DFT results

* Cd2As3I in C2/c, No. 15: PBE avg. NN distance at the Cd site (2 neighbors) 2.700 angstrom
* Sn3CdO4 in Cm, No. 8: rev-vdW-DF2 avg. NN distance at the Cd site (2 neighbors) 2.282 angstrom
* SnCdO2 in Cm, No. 8: rev-vdW-DF2 avg. NN distance at the Cd site (2 neighbors) 2.317 angstrom
* Li4CdGeO4 in C2/m, No. 12: PBEsol avg. NN distance at the Cd site (2 neighbors) 1.994 angstrom